DFT results

Compound  Case  Theory  Remark  Result
unsupported 6-cation-layer Hf$_{0.5}$Zr$_{0.5}$O$_{2}$ (101) slab cleaved from the tetragonal P42/nmc phase  indexed on a 3.6 × 3.6 × 5.2 Å cell, Hf and Zr in alternate planes, bare, doped with 1 Sr for Hf and 1 O vacancy per 45 Å² cell, dopants in the second cation layer  PBEsol on r2SCAN+rVV10 geometries  not checked against measurements; the doped film is only metastable  E$_{sol}$ vs. SrO (rock salt, consumed) and HfO$_{2}$ (monoclinic, released) -0.873 eV per Sr; doping-induced change in the vacuum level difference (dopant-side surface minus opposite surface) -0.86 eV
Pca2_1 ZrO$_{2}$ (001) slab in vacuum (6 cation layers)  polar axis c, 1×2 cell, with 2 × (OH⁻ added on the positive face and H⁺ added on the negative face), doped with 1 Sr for Zr and 1 O vacancy per 53 Å² cell, dopants in the outermost cation layer at the polarization's negative face  r2SCAN on r2SCAN+rVV10 geometries  not checked against measurements  E$_{sol}$ vs. SrO (rock salt, consumed) and ZrO$_{2}$ (monoclinic, released) -1.436 eV per Sr